Computed values

| crystal | system | method | remark | E$_{F}$ − E$_{CBM}$ [eV] |
|---|---|---|---|---|
| F-43m SiGe containing 7.3×10²⁰ cm⁻³ of Sb_Ge defects (3.12% of Ge sites) | chemically ordered alloy, periodic neutral impurities, r2SCAN lattice of the undoped host, spin-orbit coupling neglected | r2SCAN | not checked against measurements | 0.228 |